Relaxed structures from a DFT study of atomic H adsorbed on Al-terminated RuAl(100) precovered with 16.1 H per nm²

They can include metastable forms and reference structures, such as a clean host or a free molecule. Learned potentials proposed many of the starting structures, and made any amorphous part.

A slab (Al72H26Ru54), relaxed in rev-vdW-DF2 with the first 72 atoms held:
152
Lattice="12.6974 0 0 0 12.6974 0 0 0 25" pbc="T T F"
Al 0 0 6
Al 4.233 0 6
Al 8.465 0 6
Al 2.116 2.116 6
Al 6.349 2.116 6
Al 10.581 2.116 6
Al 0 4.233 6
Al 4.233 4.233 6
Al 8.465 4.233 6
Al 2.116 6.349 6
Al 6.349 6.349 6
Al 10.581 6.349 6
Al 0 8.465 6
Al 4.233 8.465 6
Al 8.465 8.465 6
Al 2.116 10.581 6
Al 6.349 10.581 6
Al 10.581 10.581 6
Ru 2.116 0 7.496
Ru 6.349 0 7.496
Ru 10.581 0 7.496
Ru 0 2.116 7.496
Ru 4.233 2.116 7.496
Ru 8.465 2.116 7.496
Ru 2.116 4.233 7.496
Ru 6.349 4.233 7.496
Ru 10.581 4.233 7.496
Ru 0 6.349 7.496
Ru 4.233 6.349 7.496
Ru 8.465 6.349 7.496
Ru 2.116 8.465 7.496
Ru 6.349 8.465 7.496
Ru 10.581 8.465 7.496
Ru 0 10.581 7.496
Ru 4.233 10.581 7.496
Ru 8.465 10.581 7.496
Al 0 0 8.993
Al 4.233 0 8.993
Al 8.465 0 8.993
Al 2.116 2.116 8.993
Al 6.349 2.116 8.993
Al 10.581 2.116 8.993
Al 0 4.233 8.993
Al 4.233 4.233 8.993
Al 8.465 4.233 8.993
Al 2.116 6.349 8.993
Al 6.349 6.349 8.993
Al 10.581 6.349 8.993
Al 0 8.465 8.993
Al 4.233 8.465 8.993
Al 8.465 8.465 8.993
Al 2.116 10.581 8.993
Al 6.349 10.581 8.993
Al 10.581 10.581 8.993
Ru 2.116 0 10.489
Ru 6.349 0 10.489
Ru 10.581 0 10.489
Ru 0 2.116 10.489
Ru 4.233 2.116 10.489
Ru 8.465 2.116 10.489
Ru 2.116 4.233 10.489
Ru 6.349 4.233 10.489
Ru 10.581 4.233 10.489
Ru 0 6.349 10.489
Ru 4.233 6.349 10.489
Ru 8.465 6.349 10.489
Ru 2.116 8.465 10.489
Ru 6.349 8.465 10.489
Ru 10.581 8.465 10.489
Ru 0 10.581 10.489
Ru 4.233 10.581 10.489
Ru 8.465 10.581 10.489
Al 10.579 2.092 11.918
Al 8.444 4.208 11.919
Al 6.32 6.323 11.917
Al 10.609 6.377 11.919
Al 8.486 8.493 11.923
Al 6.349 10.61 11.924
Al -0.001 12.691 11.922
Al 4.249 0.008 11.971
Al 2.134 2.126 11.974
Al 6.336 2.119 11.971
Al 0.033 4.242 11.958
Al 4.224 4.23 11.989
Al 2.115 6.347 11.984
Al 0.006 8.451 11.979
Al 4.199 8.462 11.963
Al 2.105 10.57 11.97
Al 10.585 10.579 11.969
Al 8.459 12.695 11.966
Ru 10.594 4.235 13.423
Ru 8.465 6.351 13.429
Ru 6.336 8.468 13.423
Ru 6.358 0.011 13.547
Ru 0.017 2.13 13.523
Ru 8.439 2.104 13.536
Ru 0.003 6.342 13.544
Ru 4.226 6.354 13.537
Ru 2.12 8.462 13.55
Ru 12.685 10.549 13.531
Ru 4.208 10.579 13.517
Ru 2.144 12.696 13.505
Ru 4.241 2.12 13.551
Ru 2.105 4.232 13.556
Ru 6.353 4.232 13.558
Ru 10.577 8.47 13.571
Ru 8.492 10.597 13.556
Ru 10.564 12.695 13.561
Al 0.031 12.681 14.636
Al 10.575 2.188 14.661
Al 8.538 4.28 14.687
Al 10.541 6.29 14.694
Al 6.383 6.41 14.69
Al 8.383 8.417 14.693
Al 6.332 10.534 14.661
Al 4.236 0 14.968
Al 8.453 0.005 15.001
Al 2.135 2.126 14.972
Al 6.33 2.122 15.001
Al 4.22 4.241 14.979
Al 12.648 4.24 14.98
Al 2.12 6.348 14.987
Al 0.018 8.445 14.991
Al 4.282 8.465 14.967
Al 2.116 10.568 14.967
Al 10.593 10.573 15.005
H 2.126 -0.001 15.181
H 10.621 0.058 15.249
H 0.018 2.053 15.208
H 4.233 2.113 15.22
H 8.442 2.106 15.216
H 2.086 4.231 15.224
H 6.357 4.247 15.235
H 0.021 6.349 15.215
H 4.213 6.344 15.207
H 2.144 8.466 15.218
H 10.576 8.455 15.248
H 4.188 10.598 15.19
H 8.475 10.595 15.237
H 12.694 10.569 15.207
H 6.354 12.68 15.222
H 8.469 0.012 16.598
H 2.061 2.04 16.563
H 6.404 2.159 16.592
H 12.56 4.209 16.577
H 4.275 4.28 16.571
H 2.116 6.35 16.577
H 12.653 8.418 16.583
H 4.357 8.487 16.564
H 10.596 10.596 16.601
H 2.053 10.65 16.557
H 4.277 12.635 16.56

A slab (Al72H26Ru54), relaxed in rev-vdW-DF2 with the first 72 atoms held:
152
Lattice="12.6974 0 0 0 12.6974 0 0 0 25" pbc="T T F"
Al 0 0 6
Al 4.233 0 6
Al 8.465 0 6
Al 2.116 2.116 6
Al 6.349 2.116 6
Al 10.581 2.116 6
Al 0 4.233 6
Al 4.233 4.233 6
Al 8.465 4.233 6
Al 2.116 6.349 6
Al 6.349 6.349 6
Al 10.581 6.349 6
Al 0 8.465 6
Al 4.233 8.465 6
Al 8.465 8.465 6
Al 2.116 10.581 6
Al 6.349 10.581 6
Al 10.581 10.581 6
Ru 2.116 0 7.496
Ru 6.349 0 7.496
Ru 10.581 0 7.496
Ru 0 2.116 7.496
Ru 4.233 2.116 7.496
Ru 8.465 2.116 7.496
Ru 2.116 4.233 7.496
Ru 6.349 4.233 7.496
Ru 10.581 4.233 7.496
Ru 0 6.349 7.496
Ru 4.233 6.349 7.496
Ru 8.465 6.349 7.496
Ru 2.116 8.465 7.496
Ru 6.349 8.465 7.496
Ru 10.581 8.465 7.496
Ru 0 10.581 7.496
Ru 4.233 10.581 7.496
Ru 8.465 10.581 7.496
Al 0 0 8.993
Al 4.233 0 8.993
Al 8.465 0 8.993
Al 2.116 2.116 8.993
Al 6.349 2.116 8.993
Al 10.581 2.116 8.993
Al 0 4.233 8.993
Al 4.233 4.233 8.993
Al 8.465 4.233 8.993
Al 2.116 6.349 8.993
Al 6.349 6.349 8.993
Al 10.581 6.349 8.993
Al 0 8.465 8.993
Al 4.233 8.465 8.993
Al 8.465 8.465 8.993
Al 2.116 10.581 8.993
Al 6.349 10.581 8.993
Al 10.581 10.581 8.993
Ru 2.116 0 10.489
Ru 6.349 0 10.489
Ru 10.581 0 10.489
Ru 0 2.116 10.489
Ru 4.233 2.116 10.489
Ru 8.465 2.116 10.489
Ru 2.116 4.233 10.489
Ru 6.349 4.233 10.489
Ru 10.581 4.233 10.489
Ru 0 6.349 10.489
Ru 4.233 6.349 10.489
Ru 8.465 6.349 10.489
Ru 2.116 8.465 10.489
Ru 6.349 8.465 10.489
Ru 10.581 8.465 10.489
Ru 0 10.581 10.489
Ru 4.233 10.581 10.489
Ru 8.465 10.581 10.489
Al 10.581 2.088 11.923
Al 0.017 4.235 11.95
Al 4.227 4.232 11.931
Al 8.45 4.206 11.92
Al 6.325 6.325 11.917
Al 10.611 6.374 11.918
Al 8.485 8.49 11.918
Al 6.347 10.611 11.921
Al 8.464 0.004 11.97
Al 2.127 2.114 11.969
Al 6.344 2.12 11.968
Al 2.116 6.354 11.976
Al 0.009 8.464 11.989
Al 4.199 8.469 11.957
Al 2.099 10.575 11.982
Al 10.592 10.579 11.97
Al -0.001 12.689 11.982
Al 4.233 12.691 11.971
Ru 10.596 4.23 13.427
Ru 8.469 6.348 13.428
Ru 6.336 8.472 13.422
Ru 2.118 0.002 13.528
Ru 6.355 0.015 13.547
Ru 0.024 2.121 13.517
Ru 4.244 2.097 13.53
Ru 2.081 4.236 13.528
Ru 0.008 6.34 13.545
Ru 4.21 10.576 13.517
Ru 8.486 10.594 13.534
Ru 12.686 10.573 13.543
Ru 10.571 12.688 13.541
Ru 8.437 2.11 13.554
Ru 6.364 4.239 13.587
Ru 4.236 6.366 13.55
Ru 2.127 8.452 13.556
Ru 10.577 8.464 13.558
Al 10.597 2.158 14.662
Al 4.194 4.22 14.656
Al 8.561 4.283 14.707
Al 10.548 6.291 14.693
Al 6.41 6.438 14.697
Al 8.393 8.426 14.686
Al 6.337 10.539 14.661
Al 2.117 2.108 14.966
Al 6.338 2.103 15.006
Al 12.634 4.227 14.979
Al 2.109 6.354 14.99
Al 0.013 8.463 14.98
Al 4.282 8.481 14.981
Al 2.101 10.577 14.97
Al 10.597 10.58 14.996
Al 0.007 12.692 14.958
Al 4.22 12.681 14.969
Al 8.469 12.693 14.986
H 2.116 0.001 15.199
H 10.575 0.019 15.217
H 0.045 2.102 15.191
H 4.237 2.097 15.207
H 8.457 2.103 15.234
H 2.059 4.232 15.203
H 4.243 6.305 15.233
H 0.02 6.35 15.217
H 2.148 8.46 15.225
H 10.573 8.452 15.235
H 4.185 10.593 15.191
H 8.474 10.592 15.215
H 12.693 10.58 15.214
H 6.351 12.676 15.223
H 6.286 4.279 15.275
H 12.649 0.066 16.549
H 2.18 2.174 16.557
H 6.336 2.193 16.601
H 12.569 4.212 16.576
H 2.176 6.276 16.58
H 12.653 8.402 16.57
H 4.371 8.478 16.577
H 10.521 10.538 16.587
H 2.112 10.586 16.559
H 4.285 12.64 16.56
H 8.457 12.696 16.582

A slab (Al72H26Ru54), relaxed in rev-vdW-DF2 with the first 72 atoms held:
152
Lattice="12.6974 0 0 0 12.6974 0 0 0 25" pbc="T T F"
Al 0 0 6
Al 4.233 0 6
Al 8.465 0 6
Al 2.116 2.116 6
Al 6.349 2.116 6
Al 10.581 2.116 6
Al 0 4.233 6
Al 4.233 4.233 6
Al 8.465 4.233 6
Al 2.116 6.349 6
Al 6.349 6.349 6
Al 10.581 6.349 6
Al 0 8.465 6
Al 4.233 8.465 6
Al 8.465 8.465 6
Al 2.116 10.581 6
Al 6.349 10.581 6
Al 10.581 10.581 6
Ru 2.116 0 7.496
Ru 6.349 0 7.496
Ru 10.581 0 7.496
Ru 0 2.116 7.496
Ru 4.233 2.116 7.496
Ru 8.465 2.116 7.496
Ru 2.116 4.233 7.496
Ru 6.349 4.233 7.496
Ru 10.581 4.233 7.496
Ru 0 6.349 7.496
Ru 4.233 6.349 7.496
Ru 8.465 6.349 7.496
Ru 2.116 8.465 7.496
Ru 6.349 8.465 7.496
Ru 10.581 8.465 7.496
Ru 0 10.581 7.496
Ru 4.233 10.581 7.496
Ru 8.465 10.581 7.496
Al 0 0 8.993
Al 4.233 0 8.993
Al 8.465 0 8.993
Al 2.116 2.116 8.993
Al 6.349 2.116 8.993
Al 10.581 2.116 8.993
Al 0 4.233 8.993
Al 4.233 4.233 8.993
Al 8.465 4.233 8.993
Al 2.116 6.349 8.993
Al 6.349 6.349 8.993
Al 10.581 6.349 8.993
Al 0 8.465 8.993
Al 4.233 8.465 8.993
Al 8.465 8.465 8.993
Al 2.116 10.581 8.993
Al 6.349 10.581 8.993
Al 10.581 10.581 8.993
Ru 2.116 0 10.489
Ru 6.349 0 10.489
Ru 10.581 0 10.489
Ru 0 2.116 10.489
Ru 4.233 2.116 10.489
Ru 8.465 2.116 10.489
Ru 2.116 4.233 10.489
Ru 6.349 4.233 10.489
Ru 10.581 4.233 10.489
Ru 0 6.349 10.489
Ru 4.233 6.349 10.489
Ru 8.465 6.349 10.489
Ru 2.116 8.465 10.489
Ru 6.349 8.465 10.489
Ru 10.581 8.465 10.489
Ru 0 10.581 10.489
Ru 4.233 10.581 10.489
Ru 8.465 10.581 10.489
Al 2.143 2.14 11.924
Al 10.559 2.094 11.925
Al 8.439 4.209 11.924
Al 0.022 4.254 11.925
Al 10.605 6.375 11.924
Al 12.674 12.671 11.924
Al 6.356 2.111 11.975
Al 4.225 4.238 11.975
Al 6.308 6.35 11.967
Al 2.121 6.354 11.989
Al 0.005 8.458 11.975
Al 4.226 8.459 11.992
Al 8.464 8.506 11.967
Al 2.118 10.54 11.967
Al 6.355 10.587 11.992
Al 10.576 10.588 11.975
Al 4.273 12.696 11.967
Al 8.46 12.693 11.989
Ru 0.005 2.112 13.448
Ru 10.577 4.237 13.448
Ru 8.447 6.367 13.408
Ru 2.134 12.679 13.408
Ru 4.249 2.12 13.526
Ru 6.333 4.228 13.526
Ru 6.355 8.458 13.529
Ru 10.585 8.481 13.526
Ru 4.226 10.588 13.528
Ru 12.693 10.565 13.526
Ru 6.35 0.011 13.551
Ru 10.587 0 13.561
Ru 8.465 2.122 13.561
Ru 2.117 4.227 13.561
Ru 4.231 6.337 13.55
Ru 12.692 6.349 13.561
Ru 2.104 8.463 13.55
Ru 8.476 10.583 13.551
Al 0.091 0.017 14.691
Al 2.099 2.025 14.691
Al 10.627 2.163 14.705
Al 12.651 4.186 14.705
Al 8.482 4.324 14.691
Al 10.49 6.332 14.691
Al 6.346 2.11 14.994
Al 4.236 4.238 14.994
Al 2.129 6.362 14.997
Al 6.399 6.353 14.964
Al 8.461 8.415 14.964
Al 0.006 8.468 14.994
Al 4.233 8.465 14.97
Al 2.121 10.631 14.964
Al 6.348 10.581 14.97
Al 10.575 10.578 14.994
Al 4.183 12.693 14.964
Al 8.452 12.684 14.997
H 6.319 0.005 15.218
H 10.602 0.005 15.236
H 4.273 2.14 15.194
H 8.47 2.137 15.236
H 2.112 4.213 15.236
H 6.309 4.209 15.194
H 4.262 6.343 15.218
H 12.678 6.344 15.236
H 2.111 8.495 15.218
H 6.33 8.483 15.194
H 10.605 8.505 15.195
H 12.674 10.541 15.194
H 4.251 10.562 15.194
H 8.47 10.552 15.218
H 4.126 0.066 16.556
H 8.518 0.053 16.587
H 6.388 2.18 16.585
H 4.194 4.169 16.585
H 2.063 6.296 16.587
H 6.455 6.282 16.556
H 8.531 8.358 16.556
H 12.634 8.426 16.585
H 4.234 8.467 16.559
H 6.346 10.579 16.559
H 10.644 10.62 16.585
H 2.049 10.687 16.556

A slab (Al72H26Ru54), relaxed in rev-vdW-DF2 with the first 72 atoms held:
152
Lattice="12.6974 0 0 0 12.6974 0 0 0 25" pbc="T T F"
Al 0 0 6
Al 4.233 0 6
Al 8.465 0 6
Al 2.116 2.116 6
Al 6.349 2.116 6
Al 10.581 2.116 6
Al 0 4.233 6
Al 4.233 4.233 6
Al 8.465 4.233 6
Al 2.116 6.349 6
Al 6.349 6.349 6
Al 10.581 6.349 6
Al 0 8.465 6
Al 4.233 8.465 6
Al 8.465 8.465 6
Al 2.116 10.581 6
Al 6.349 10.581 6
Al 10.581 10.581 6
Ru 2.116 0 7.496
Ru 6.349 0 7.496
Ru 10.581 0 7.496
Ru 0 2.116 7.496
Ru 4.233 2.116 7.496
Ru 8.465 2.116 7.496
Ru 2.116 4.233 7.496
Ru 6.349 4.233 7.496
Ru 10.581 4.233 7.496
Ru 0 6.349 7.496
Ru 4.233 6.349 7.496
Ru 8.465 6.349 7.496
Ru 2.116 8.465 7.496
Ru 6.349 8.465 7.496
Ru 10.581 8.465 7.496
Ru 0 10.581 7.496
Ru 4.233 10.581 7.496
Ru 8.465 10.581 7.496
Al 0 0 8.993
Al 4.233 0 8.993
Al 8.465 0 8.993
Al 2.116 2.116 8.993
Al 6.349 2.116 8.993
Al 10.581 2.116 8.993
Al 0 4.233 8.993
Al 4.233 4.233 8.993
Al 8.465 4.233 8.993
Al 2.116 6.349 8.993
Al 6.349 6.349 8.993
Al 10.581 6.349 8.993
Al 0 8.465 8.993
Al 4.233 8.465 8.993
Al 8.465 8.465 8.993
Al 2.116 10.581 8.993
Al 6.349 10.581 8.993
Al 10.581 10.581 8.993
Ru 2.116 0 10.489
Ru 6.349 0 10.489
Ru 10.581 0 10.489
Ru 0 2.116 10.489
Ru 4.233 2.116 10.489
Ru 8.465 2.116 10.489
Ru 2.116 4.233 10.489
Ru 6.349 4.233 10.489
Ru 10.581 4.233 10.489
Ru 0 6.349 10.489
Ru 4.233 6.349 10.489
Ru 8.465 6.349 10.489
Ru 2.116 8.465 10.489
Ru 6.349 8.465 10.489
Ru 10.581 8.465 10.489
Ru 0 10.581 10.489
Ru 4.233 10.581 10.489
Ru 8.465 10.581 10.489
Al 4.217 0.026 11.924
Al 6.325 6.329 11.931
Al 4.215 8.444 11.925
Al 8.485 8.487 11.928
Al 2.093 10.581 11.924
Al 6.372 10.581 11.92
Al 8.493 0.005 11.975
Al 12.683 0.002 11.98
Al 2.112 2.131 11.974
Al 6.352 2.133 11.967
Al 10.577 2.11 11.992
Al 0.003 4.235 11.991
Al 4.231 4.239 11.975
Al 8.463 4.195 11.968
Al 2.11 6.337 11.978
Al 10.617 6.348 11.966
Al 0.001 8.461 11.971
Al 10.576 10.586 11.976
Ru 8.479 6.333 13.411
Ru 6.363 12.696 13.439
Ru 2.117 0.021 13.531
Ru 0.001 2.113 13.53
Ru 4.234 2.134 13.525
Ru 8.449 2.112 13.549
Ru 2.127 4.238 13.543
Ru 6.346 4.213 13.536
Ru 10.566 4.239 13.528
Ru 12.694 6.357 13.545
Ru 2.111 8.444 13.537
Ru 6.348 8.484 13.474
Ru 10.592 8.47 13.527
Ru 4.23 10.584 13.452
Ru 12.685 10.578 13.531
Ru 4.235 6.348 13.558
Ru 8.466 10.575 13.559
Ru 10.566 12.686 13.551
Al 6.435 6.374 14.69
Al 8.443 8.377 14.698
Al 4.275 8.51 14.709
Al 2.137 10.587 14.669
Al 6.305 10.625 14.727
Al 4.31 12.68 14.694
Al 8.408 0.006 14.99
Al 12.677 0.011 14.973
Al 6.349 2.05 14.981
Al 2.109 2.134 14.98
Al 10.569 2.117 14.971
Al 4.244 4.231 14.994
Al 12.684 4.235 14.965
Al 8.457 4.279 14.971
Al 2.099 6.328 14.996
Al 10.526 6.344 14.963
Al 12.684 8.453 14.988
Al 10.583 10.588 14.995
H 2.118 0.025 15.207
H 12.695 2.117 15.198
H 4.211 2.155 15.194
H 8.472 2.161 15.214
H 2.123 4.229 15.211
H 6.33 4.151 15.201
H 10.589 4.216 15.194
H 4.236 6.355 15.233
H 12.67 6.353 15.214
H 2.105 8.445 15.214
H 10.608 8.49 15.196
H 8.506 10.528 15.229
H 0.008 10.576 15.204
H 10.551 12.695 15.218
H 6.277 2.023 16.574
H 2.177 2.07 16.57
H 10.578 2.119 16.56
H -0.001 4.236 16.553
H 4.285 4.276 16.585
H 8.404 4.335 16.563
H 2.163 6.403 16.585
H 10.477 6.416 16.555
H 0.053 8.527 16.577
H 10.544 10.516 16.585
H 0.056 12.636 16.562
H 8.369 12.639 16.582

A slab (Al72H27Ru54), relaxed in rev-vdW-DF2 with the first 72 atoms held:
153
Lattice="12.6974 0 0 0 12.6974 0 0 0 25" pbc="T T F"
Al 0 0 6
Al 4.233 0 6
Al 8.465 0 6
Al 2.116 2.116 6
Al 6.349 2.116 6
Al 10.581 2.116 6
Al 0 4.233 6
Al 4.233 4.233 6
Al 8.465 4.233 6
Al 2.116 6.349 6
Al 6.349 6.349 6
Al 10.581 6.349 6
Al 0 8.465 6
Al 4.233 8.465 6
Al 8.465 8.465 6
Al 2.116 10.581 6
Al 6.349 10.581 6
Al 10.581 10.581 6
Ru 2.116 0 7.496
Ru 6.349 0 7.496
Ru 10.581 0 7.496
Ru 0 2.116 7.496
Ru 4.233 2.116 7.496
Ru 8.465 2.116 7.496
Ru 2.116 4.233 7.496
Ru 6.349 4.233 7.496
Ru 10.581 4.233 7.496
Ru 0 6.349 7.496
Ru 4.233 6.349 7.496
Ru 8.465 6.349 7.496
Ru 2.116 8.465 7.496
Ru 6.349 8.465 7.496
Ru 10.581 8.465 7.496
Ru 0 10.581 7.496
Ru 4.233 10.581 7.496
Ru 8.465 10.581 7.496
Al 0 0 8.993
Al 4.233 0 8.993
Al 8.465 0 8.993
Al 2.116 2.116 8.993
Al 6.349 2.116 8.993
Al 10.581 2.116 8.993
Al 0 4.233 8.993
Al 4.233 4.233 8.993
Al 8.465 4.233 8.993
Al 2.116 6.349 8.993
Al 6.349 6.349 8.993
Al 10.581 6.349 8.993
Al 0 8.465 8.993
Al 4.233 8.465 8.993
Al 8.465 8.465 8.993
Al 2.116 10.581 8.993
Al 6.349 10.581 8.993
Al 10.581 10.581 8.993
Ru 2.116 0 10.489
Ru 6.349 0 10.489
Ru 10.581 0 10.489
Ru 0 2.116 10.489
Ru 4.233 2.116 10.489
Ru 8.465 2.116 10.489
Ru 2.116 4.233 10.489
Ru 6.349 4.233 10.489
Ru 10.581 4.233 10.489
Ru 0 6.349 10.489
Ru 4.233 6.349 10.489
Ru 8.465 6.349 10.489
Ru 2.116 8.465 10.489
Ru 6.349 8.465 10.489
Ru 10.581 8.465 10.489
Ru 0 10.581 10.489
Ru 4.233 10.581 10.489
Ru 8.465 10.581 10.489
Al -0.001 0.028 11.922
Al 4.233 4.204 11.922
Al 2.096 6.324 11.922
Al 12.671 8.439 11.919
Al 4.259 8.491 11.919
Al 2.137 10.606 11.922
Al 2.116 2.116 11.968
Al 6.347 2.108 11.979
Al 10.583 2.125 11.979
Al 8.483 4.237 11.977
Al 12.688 4.236 11.971
Al 10.576 6.348 11.986
Al 6.38 6.352 11.961
Al 8.465 8.465 11.979
Al 6.354 10.582 11.986
Al 10.549 10.578 11.961
Al 4.242 12.694 11.971
Al 8.447 12.693 11.977
Ru 4.245 6.347 13.425
Ru 2.116 8.465 13.436
Ru 12.685 10.583 13.425
Ru 2.137 0.012 13.539
Ru 0.009 2.128 13.54
Ru 4.224 2.105 13.54
Ru 8.465 2.116 13.519
Ru 2.095 4.221 13.539
Ru 6.371 4.236 13.508
Ru 10.594 4.239 13.542
Ru 8.459 6.354 13.541
Ru 6.353 8.459 13.536
Ru 10.577 8.471 13.536
Ru 8.471 10.575 13.541
Ru 6.335 12.69 13.542
Ru 10.558 12.694 13.508
Ru 0.006 6.348 13.56
Ru 4.226 10.582 13.56
Al 4.25 4.275 14.662
Al 2.193 6.391 14.694
Al 4.2 8.405 14.696
Al 0.033 8.525 14.696
Al 2.04 10.539 14.694
Al 12.68 12.655 14.662
Al 4.25 0.001 15.003
Al 2.116 2.116 14.988
Al 6.361 2.115 14.961
Al 10.569 2.118 14.961
Al 8.476 4.236 14.969
Al 12.68 4.232 15.002
Al 6.306 6.344 14.969
Al 10.565 6.353 14.982
Al 8.465 8.465 14.987
Al 6.366 10.577 14.982
Al 10.624 10.586 14.969
Al 8.454 12.694 14.969
H 2.126 0.015 15.218
H 6.344 0 15.21
H 10.534 0.016 15.179
H 0.004 2.095 15.214
H 4.228 2.138 15.214
H 8.465 2.116 15.187
H 2.107 4.218 15.218
H 6.396 4.216 15.179
H 10.585 4.233 15.21
H 8.437 6.349 15.208
H 0.008 6.362 15.236
H 6.37 8.469 15.206
H 10.56 8.461 15.206
H 4.225 10.569 15.236
H 8.493 10.581 15.208
H 8.463 0.005 16.558
H 2.116 2.116 16.583
H 10.634 2.054 16.55
H 6.295 2.178 16.55
H 8.466 4.227 16.558
H 0.056 4.272 16.593
H 6.215 6.33 16.564
H 10.628 6.404 16.572
H 8.465 8.465 16.576
H 6.301 10.526 16.572
H 10.714 10.6 16.564
H 4.176 12.657 16.593

A slab (Al72H27Ru54), relaxed in rev-vdW-DF2 with the first 72 atoms held:
153
Lattice="12.6974 0 0 0 12.6974 0 0 0 25" pbc="T T F"
Al 0 0 6
Al 4.233 0 6
Al 8.465 0 6
Al 2.116 2.116 6
Al 6.349 2.116 6
Al 10.581 2.116 6
Al 0 4.233 6
Al 4.233 4.233 6
Al 8.465 4.233 6
Al 2.116 6.349 6
Al 6.349 6.349 6
Al 10.581 6.349 6
Al 0 8.465 6
Al 4.233 8.465 6
Al 8.465 8.465 6
Al 2.116 10.581 6
Al 6.349 10.581 6
Al 10.581 10.581 6
Ru 2.116 0 7.496
Ru 6.349 0 7.496
Ru 10.581 0 7.496
Ru 0 2.116 7.496
Ru 4.233 2.116 7.496
Ru 8.465 2.116 7.496
Ru 2.116 4.233 7.496
Ru 6.349 4.233 7.496
Ru 10.581 4.233 7.496
Ru 0 6.349 7.496
Ru 4.233 6.349 7.496
Ru 8.465 6.349 7.496
Ru 2.116 8.465 7.496
Ru 6.349 8.465 7.496
Ru 10.581 8.465 7.496
Ru 0 10.581 7.496
Ru 4.233 10.581 7.496
Ru 8.465 10.581 7.496
Al 0 0 8.993
Al 4.233 0 8.993
Al 8.465 0 8.993
Al 2.116 2.116 8.993
Al 6.349 2.116 8.993
Al 10.581 2.116 8.993
Al 0 4.233 8.993
Al 4.233 4.233 8.993
Al 8.465 4.233 8.993
Al 2.116 6.349 8.993
Al 6.349 6.349 8.993
Al 10.581 6.349 8.993
Al 0 8.465 8.993
Al 4.233 8.465 8.993
Al 8.465 8.465 8.993
Al 2.116 10.581 8.993
Al 6.349 10.581 8.993
Al 10.581 10.581 8.993
Ru 2.116 0 10.489
Ru 6.349 0 10.489
Ru 10.581 0 10.489
Ru 0 2.116 10.489
Ru 4.233 2.116 10.489
Ru 8.465 2.116 10.489
Ru 2.116 4.233 10.489
Ru 6.349 4.233 10.489
Ru 10.581 4.233 10.489
Ru 0 6.349 10.489
Ru 4.233 6.349 10.489
Ru 8.465 6.349 10.489
Ru 2.116 8.465 10.489
Ru 6.349 8.465 10.489
Ru 10.581 8.465 10.489
Ru 0 10.581 10.489
Ru 4.233 10.581 10.489
Ru 8.465 10.581 10.489
Al 10.579 2.091 11.917
Al 8.446 4.211 11.914
Al 6.325 6.34 11.915
Al 10.605 6.374 11.914
Al 8.47 8.487 11.917
Al 6.349 10.596 11.918
Al 12.696 12.692 11.921
Al 4.244 0.008 11.965
Al 2.132 2.126 11.972
Al 6.335 2.12 11.957
Al 0.032 4.242 11.956
Al 4.219 4.231 11.984
Al 2.116 6.345 11.981
Al 0.011 8.452 11.967
Al 4.215 8.461 11.964
Al 2.104 10.573 11.965
Al 10.584 10.583 11.963
Al 8.463 12.694 11.961
Ru 10.592 4.236 13.42
Ru 8.461 6.351 13.45
Ru 2.142 0 13.504
Ru 6.358 0.032 13.527
Ru 0.014 2.13 13.521
Ru 4.239 2.12 13.546
Ru 8.44 2.102 13.533
Ru 6.351 4.212 13.534
Ru 0.004 6.342 13.54
Ru 4.23 6.353 13.536
Ru 2.113 8.462 13.541
Ru 6.333 8.48 13.517
Ru 10.604 8.472 13.538
Ru 4.208 10.579 13.512
Ru 12.687 10.552 13.528
Ru 2.103 4.23 13.553
Ru 8.482 10.586 13.564
Ru 10.562 12.693 13.564
Al 6.32 10.618 14.645
Al 0.029 12.683 14.634
Al 10.574 2.191 14.66
Al 8.539 4.271 14.686
Al 6.378 6.337 14.675
Al 10.548 6.288 14.691
Al 8.478 8.408 14.672
Al 4.227 0.006 14.959
Al 8.458 0.005 14.994
Al 2.132 2.126 14.968
Al 6.328 2.124 14.998
Al 4.213 4.236 14.969
Al 12.644 4.239 14.977
Al 2.116 6.336 14.977
Al 0.021 8.445 14.987
Al 4.201 8.46 14.967
Al 2.113 10.579 14.957
Al 10.595 10.577 14.994
H 2.122 0.003 15.181
H 6.353 0.026 15.205
H 0.017 2.056 15.207
H 4.236 2.114 15.216
H 8.435 2.103 15.214
H 2.082 4.228 15.222
H 6.349 4.219 15.213
H 0.022 6.354 15.211
H 4.253 6.354 15.21
H 2.112 8.467 15.211
H 10.614 8.465 15.218
H 6.343 8.571 15.209
H 4.226 10.574 15.19
H 12.694 10.559 15.204
H 10.623 0.061 15.252
H 8.418 10.524 15.252
H 2.064 10.642 16.548
H 4.293 12.63 16.549
H 8.45 0.002 16.591
H 2.064 2.04 16.559
H 6.405 2.164 16.589
H 12.563 4.214 16.574
H 4.29 4.281 16.561
H 2.123 6.359 16.567
H 12.648 8.416 16.578
H 4.334 8.485 16.56
H 10.587 10.574 16.59
